Calculations on an O atom (bonded to 2 In and 2 Zn; 3.53 Å from the defect) at an O vacancy (charge 0; the missing O was bonded to 2 In, 1 Ga and 1 Zn; nearest metals In at 2.0 Å, In at 2.1 Å, Ga at 2.4 Å, Zn at 2.4 Å and In at 3.2 Å) in amorphous InGaZnO4 with LAK on r2SCAN geometries (remark: such values missed their lab check; a learned potential made the glass) yield a C_Q(¹⁷O) of -2.40 MHz.